Calculated properties

r2SCAN predicts that ordered Mg₀.₅Zn₀.₅Se₀.₅S₀.₅ (space group P1) (-1.2% (001) biaxial strain) has a V/N of 21.9 A^3/atom.
HSE06 gives LiRbTeI₆ (space group P312) a V/N of 46.7 A^3/atom.
HSE06 predicts that V₃TiC₄ (space group Pmm2) has a V/N of 11.5 A^3/atom.
LDA predicts that Rb₂Mg₂PBi (space group P4mm) has a V/N of 29.3 A^3/atom.